According to r²SCAN, IrPbCa2O6 (#7) has an enthalpy of formation of -1.94 eV atom⁻¹. According to r2SCAN+rVV10, Li7AsTe2 (#194) has a computed direct band gap of 2.90 eV.